compound & space group & method & computed largest gap near EF [eV] & computed HOMO-LUMO energy gap ΔEHL [eV] & experimental value \\
\hline
zinc-blende ZnS & F-43m & LAK & 2.987 & 2.987 & band gap 3.6 eV (β, 0 K) \\
Li4Ca3Si2N6 & C2/m & HISS & 4.180 & 4.180 & - \\